DFT results

NiAs-type TiS, substitutional Ag impurity at the Ti site, 1 in 18 by r2SCAN meta-GGA => DOS near E$_{F}$ (about ±0.4 eV) 0.659 states/eV per atom
NdSBr (P2$_{1}$/c, No. 14) by TM => maximum spin magnetic moment on a single atom 2.829 μ_B
ZrTaCoSi$_{2}$ (I-4m2, No. 119), substitutional Fe impurity at the Co site, 1 in 5 by PBEsol+DMFT => largest paramagnetic-state d-shell local moment at long times 1.349 μ_B, largest instantaneous d-shell magnetic moment 2.106 μ_B
HfAuIn (I4/mmm, No. 139) by r2SCAN+SOC => DOS near E$_{F}$ (about ±0.2 eV) 0.255 states/eV per atom
AgCu (R-3m), (11-20) surface, 4.1 Å film by DFT (PBEsol) => DOS near E$_{F}$ (about ±0.2 eV) 0.297 states/eV per atom
La2Ni2GeAs (P-6m2), Ce substituting for La, 1 in 8 by r2SCAN meta-GGA => substitution energy E$_{sub}$ 0.18 eV
Sc$_{6}$Rh$_{5}$Ge (Immm, No. 71), neutral Rh vacancy (site 3 of 3), 24-atom cell by r2SCAN meta-GGA => mean outward NN displacement Δr around the defect -0.030 angstrom, greatest distance moved by any host atom 0.064 angstrom
CaZnGa3 (I-4m2), (100) surface, 6.2 Å film by DFT (PBEsol) => surface energy σ 1.01 J m-2